First-principles data

According to EV93, Sc2YAl2N5 (R3m, rhombohedral) has a hole mass (harmonic mean over directions) of 0.425 m_e.
At the HLE17 level, Na2BeGeSe4 (I-4, tetragonal) shows a hole mass (harmonic mean over directions) of 0.683 m_e.
According to optB88-vdW, CsAlSi (P-6m2) (remark: doubtful: the gap is so narrow that the bands may be inverted) has a hole mass (harmonic mean over directions) of 0.601 m_e.
At the PBEsol level, Cs2Ag2TiTe4 (C222, orthorhombic) shows a hole mass (harmonic mean over directions) of 0.658 m_e, a shear modulus (Hill average) of 12.16 GPa, a Young's modulus (Hill average) of 30.82 GPa, a Poisson's ratio (Hill average) of 0.267 and a longitudinal speed of sound in a polycrystal of 2.613 km/s.
According to HLE17, MgCdO2 (R3m) (remark: doubtful) has a hole mass (harmonic mean over directions) of 1.121 m_e.
According to AK13, CaHgF4 (P4/mmm) (remark: doubtful) has a hole mass (harmonic mean over directions) of 2.650 m_e.
According to HSE06, KLiZrF6 (P312) (remark: doubtful) has a hole mass (harmonic mean over directions) of 7.759 m_e.
According to PBEsol, AlVO4 (F-43m, cubic) (remark: doubtful) has a hole mass (harmonic mean over directions) of 1.802 m_e.
At the MVS level, NaAlS2 (C2/c, monoclinic) shows a hole mass (harmonic mean over directions) of 1.890 m_e.
At the LDA level, ZnHfS2O (Cc, monoclinic) shows a hole mass (harmonic mean over directions) of 0.509 m_e, a shear modulus (Hill average) of 45.26 GPa, a Young's modulus (Hill average) of 121.6 GPa, a highest zone-centre vibration of the computed cell of 702.4 cm⁻¹, a Poisson's ratio (Hill average) of 0.343 and a longitudinal speed of sound in a polycrystal of 5.393 km/s.
According to r²SCAN+D3(BJ), LiCa2AsO (P4/mmm, tetragonal) has a hole mass (harmonic mean over directions) of 0.193 m_e.
At the r²SCAN+D3(BJ) level, SbScS2Te (Cm, monoclinic) shows a hole mass (harmonic mean over directions) of 0.401 m_e and a highest zone-centre vibration of the computed cell of 323.1 cm⁻¹.